DFT results

Within DFT (PBEsol), Ba5 O15 Ta4 (P-3m1, No. 164) is found to have a mean electron effective mass of 0.85 m_e.
Within HISS, the (100) face of orthorhombic LiInS2 (10.3 Å thick layer) is found to have an ionization energy of 7.02 eV.
Within DFT (PBEsol), the (001) surface of CaIn2Ir4Sn4 (I-42m) (4.8 Å film) is found to have a surface energy of 1.49 J/m2.
La2InSi2 (P4/mbm) was studied in rMS-RPBEl, where its density of states within about 0.4 eV of the Fermi level equals 0.451 states/eV per atom.
Within DFT (PBEsol), SrCaIn2Al2Se8 (P422) is found to have a volume of 26.9 Å³/atom.
Within DFT (PBEsol), ordered Mg4Ag3Al0.5Ga0.5 (I4/mmm, No. 139) is found to have a formation energy of -0.19 eV/atom.
Within PET-MAD-S 1.6 (machine-learned potential), Cd1 Fr1 P1 (P4/nmm, No. 129) is found to have a formation energy of -0.43 eV/atom.
Within HSE06 hybrid DFT, Mn1 Pt3 Sb8 (R-3, No. 148) (remark: not the ground state) is found to have a theoretical band gap of 0.00 eV.
A two-dimensional (2D) nanosheet of Ac2 Br2 Si1 (P-3m1, No. 164) (2-layer) was studied in N12, where its electron affinity equals 4.05 eV.
A vanadium substitutional on titanium (site 3 of 3) in ordered MgHf0.5Ti1.5O5 (Cm, No. 8) (16.7% V substitution) was studied in HSE06 hybrid DFT, where its theoretical widest gap near the Fermi level equals 3.472 eV, its theoretical gap between filled and empty levels equals 3.472 eV, its net spin moment of the cell equals 1 μB and its largest spin moment on one atom equals 0.802 μB.
The neutral Mo_{i} defect in Mo3 Nb1 S2 Se6 (P3m1, No. 156) (supercell size: 36 atoms) was studied in GFN1-xTB (tight binding), where its density of states within about 0.4 eV of the Fermi level equals 0.480 states/eV per atom.
Within HSE06 hybrid DFT, Bi substituting for Se (site 2 of 3) in Ba2Se3S (P1) (1 in 18) (remark: doubtful: the cells may differ in a second way, such as a distortion that only some of them made, so their differences needn't come from the stated change) is found to have a substitution energy of 2.33 eV.
Within DFT-LDA, the (100) face of Cd2 O1 Se1 (Cmc2_1, No. 36) (5.6 Å thick layer) is found to have an ionization energy of 5.40 eV.
In experiments on Cr1 H1 O2 (phase not stated), the optical gap is 3.0 eV (n-type inner layer of passive film on Cr, pH 8.5 buffer, photocurrent spectroscopy). Within HSE06 hybrid DFT, the neutral Va_{O} defect (site 1 of 2) in Cr1 H1 O2 (Cc, No. 9) (supercell size: 32 atoms) is found to have a theoretical widest gap near the Fermi level of 3.376 eV, a theoretical gap between filled and empty levels of 3.376 eV, a net spin moment of the cell of 0.000 μB and a largest spin moment on one atom of 2.581 μB.
The neutral As_{P} defect in ordered AlP0.5As0.5 (R-3m, No. 166) (32-atom supercell, elemental reference states) was studied in rMS-RPBEl (remark: doubtful: it includes the strain energy of another functional's geometry), where its formation energy equals 0.29 eV.
Rubidium replacing potassium (14-fold site) in K3Sb2 (C2/c, No. 15) (1 in 18) was studied in DFT (PBEsol), where its density of states within about 0.4 eV of the Fermi level equals 0.680 states/eV per atom.